Computed values

We ran PET-MAD-S 1.6 (machine-learned potential) on Hg8S7Se (P3m1) and found that its lowest Γ-point phonon frequency excluding acoustic modes (imaginary reported as negative) is 12.19 1/cm.

We ran rVV10 on SnPtS₃Te (P3m1) and found that its lowest Γ-point phonon frequency excluding acoustic modes (imaginary reported as negative) is 19.00 1/cm.